First-principles data

compound  space group  theory  hyperbolic bandwidth [eV]  avg. Im ε_inter for λ from 800 to 2500 nm
Rh3In3Sn  #166  r2SCAN  0.00  33
Mg2Pt3CuSi4  #115  r2SCAN  0.00  37
LaScPt2Zn2  #164  r2SCAN  0.00  37
Ca2CuIn3  #8  r2SCAN  0.00  30